Simulation summary

compound	symmetry	case	theory	remark	result
TiW$_2$NbSi$_4$	Pmm2, No. 25	-	DFT (LDA)	doubtful: it includes the strain energy of another functional's geometry	E$_f$ -0.29 eV per atom
LaRu	P6$_3$/mmc, No. 194	-	MACE-MPA-0 (machine-learned potential)	-	lowest zone-centre optic mode frequency (negative when imaginary) -34.24 cm⁻¹
In4NAs3	Amm2	-	MACE-MPA-0 (machine-learned potential)	without LO-TO splitting	highest phonon wavenumber at q = 0 (without LO–TO splitting) 411 cm⁻¹
Hg$_4$MnSe$_2$Te$_3$	Imm2, No. 44	-	DFT-PBEsol	not the ground state; without LO-TO splitting	highest phonon wavenumber at q = 0 (without LO–TO splitting) 198 cm⁻¹
IrAg$_7$	Fm$\bar{3}$m, No. 225	biaxial ε$_∥$ = +3%, (001) plane	DFT (LDA)	-	lowest zone-centre optic mode frequency (negative when imaginary) 60.82 cm⁻¹
Na$_2$RhO$_2$F	P$\bar{3}$m1, No. 164	-	DFT-HSE06	-	computed direct gap E$_g$,dir 3.615 eV
TiRhCu$_4$	F$\bar{4}$3m, No. 216	-	PET-OMAD-S (machine-learned potential)	-	arithmetic mean of the Voigt and Reuss shear moduli 64.47 GPa; Hill Young's modulus E$_H$ 172.8 GPa; C$_{11}$ 277.9 GPa; C$_{12}$ 131.2 GPa; C$_{44}$ 59.14 GPa; Poisson's ratio (Hill) 0.340
ScZrAl	I4mm	-	DFT-HSE06	-	C$_{13}$ 80.54 GPa; C$_{33}$ 103.8 GPa; C$_{44}$ 101.1 GPa; Poisson's ratio (Hill) 0.273; isotropic aggregate V$_P$ 5.912 km/s; polycrystalline shear wave velocity 3.303 km/s
ordered Rb$_{0.5}$Na$_{0.5}$H	Amm2, No. 38	-	DFT-r2SCAN	-	ω$_{max}$(Γ) of the simulation cell 905.5 cm⁻¹
CsO$_3$Cl	P2$_1$/m, No. 11	-	PBE0-1/3	-	computed electronic band gap 8.89 eV
TaNiGa	F$\bar{4}$3m, No. 216	-	optB88-vdW	doubtful: the gap is so narrow that the bands may be inverted	electron band mass 0.22 mₑ
Al$_4$TiO$_8$	C2/m, No. 12	-	DFT (LDA)	doubtful: it includes the strain energy of another functional's geometry	E$_f$ -3.35 eV per atom
ordered TiTe$_{0.5}$Se$_{2.5}$	Pm, No. 6	-	HSE06+D3(BJ)	-	computed electronic band gap 0.00 eV
PtCuAl$_4$	R$\bar{3}$m, No. 166	-	MACE-MPA-0 (machine-learned potential)	-	C$_{44}$ 41.66 GPa; Poisson's ratio (Hill) 0.317; isotropic aggregate V$_P$ 5.158 km/s; polycrystalline shear wave velocity 2.669 km/s; Debye temperature from elastic constants 347.3 K
Zr2Se3Te	P3m1	-	HSE06+D3(BJ)	-	E$_f$ -1.42 eV per atom
Ba$_4$SrAu$_2$S$_8$	I4/mmm, No. 139	-	MACE-MPA-0 (machine-learned potential)	-	E$_f$ -1.36 eV per atom
ordered Mg$_{0.5}$Zn$_{0.5}$S	R3m, No. 160	biaxial ε$_∥$ = -4.5%, (0001) plane	TM	-	computed direct gap E$_g$,dir 2.651 eV
SrPdO3	C2/m	+2% biaxial strain in the (010) plane	DFT-HSE06	-	computed direct gap E$_g$,dir 3.328 eV
FeCoS2	P-4m2	on the lattice of MnCoS2	rVV10	-	density of states N(E) averaged over approximately E$_F$ ± 0.2 eV 0.520 states/eV per atom; Fermi-surface average of v$_F$ 3.237 10⁵ m/s
Ni3CuSi2	P6/mmm	-	rSCAN	-	density of states N(E) averaged over approximately E$_F$ ± 0.2 eV 0.458 states/eV per atom
Ti$_3$Rh	Cmcm, No. 63	-	DFT-r2SCAN	-	E$_f$ -0.47 eV per atom
LuInOSe$_2$	P4/nmm, No. 129	-	DFT-r2SCAN	-	electron band mass 0.17 mₑ
HfRhPdCu	Pmmm	-	DFT-PBEsol	without LO-TO splitting	highest phonon wavenumber at q = 0 (without LO–TO splitting) 218 cm⁻¹
NaGaAs	C2/m, No. 12	at p = 6 GPa	BLYP+D3(BJ)	-	volume per atom 19.6 A^3/atom